DFT results

Within r²SCAN+rVV10, a surface O atom (bonded to N and 2 Hf; accepting an H bond from O; 0.6 Å below the adsorbate-free surface's top heavy atom) beside reacted ClF3 (split into ClF (with no bond to the surface) and 2 × F (on Hf)) on aminated (001)-oriented monoclinic HfO2 with surface densities of 3.8 nm⁻² for bridging NH2 and 3.8 nm⁻² for bridging OH (coverage 0.95 per nm²) (remark: the surface is metastable, as it has a lower form; other products may be lower) is found to have a bond length O-N of 1.45 Å, a shortest bond length O-Hf of 2.16 Å, a longest bond length O-Hf of 2.33 Å and a hydrogen-bond length from H to its acceptor (accepted from O) of 1.78 Å.